Simulation summary

At the r2SCANh level, cubic CaO3Si perovskite (-2.25% biaxial strain in the (001) plane, other dimensions held) shows a calculated smallest direct gap of 7.668 eV, an energy relative to the unstrained cell of 18.72 meV/atom and a mean in-plane stress, positive in tension of -14.87 GPa.

At the HSE06 level, tetragonal GaNaTe2 [P-4m2] (on the lattice of AgGaTe2) shows a calculated smallest direct gap of 1.330 eV and a median energy of the optical transitions of 5.621 eV.

According to HSE06, orthorhombic ordered SnCdTe0.75Se1.25 [Cmm2] has a calculated smallest direct gap of 1.144 eV.

At the HSE06 level, tetragonal BeCaO2 [I-42d] shows a calculated smallest direct gap of 6.701 eV.

According to HSE06, trigonal HfSSe5Sn2 [P3m1] has a calculated smallest direct gap of 1.645 eV and a hole mass (harmonic mean over directions) of 0.514 m_e.

According to r2SCAN+D3(BJ), a sheet of SnGeBi4Se8 (+1% biaxial strain in its plane) (remark: doubtful: the gap is so narrow that the bands may be crossed or inverted) has a calculated smallest direct gap of 0.321 eV.

At the HSE06 level, CsGeBiI6 [P312] shows a calculated smallest direct gap of 3.186 eV.

According to HSE06, rhombohedral CdCl6K4 [R-3c] (-1.5% biaxial strain in the (0001) plane) has a calculated smallest direct gap of 5.568 eV, an energy relative to the unstrained cell of 1.735 meV/atom and a mean in-plane stress, positive in tension of -0.527 GPa.

At the HSE06+D3 level, C6H4F8N2O6 [P-1] shows a calculated smallest direct gap of 6.383 eV.

According to PBEsol, trigonal Al2GaO6Sc [P-3m1] (+3% uniaxial strain along [0001]) has a calculated smallest direct gap of 3.327 eV.

According to BLYP, Zn2SiO4 [I-42d] (at 2.5 GPa) has a calculated smallest direct gap of 3.184 eV. Experiment gives Zn2SiO4 (willemite, R-3) at ambient pressure a band gap of 5.4 eV.

At the r2SCAN level, monoclinic O5SSb2 [Cm] (at 5 GPa) shows a calculated smallest direct gap of 3.384 eV.